Substitutional Cr on the Mg site in periclase (magnesia) (neutral charge state, spin magnetic moment 4 μ$_{B}$) was studied in r²SCAN, where its distance from Cr to O (the 2 nearest O) equals 2.06 Å, its stretching force constant between Cr and O (the 2 nearest O) equals 4.7 eV/Å², its distance from Cr to O (the 3rd to 6th nearest O) equals 2.19 Å and its stretching force constant between Cr and O (the 3rd to 6th nearest O) equals 2.7 eV/Å².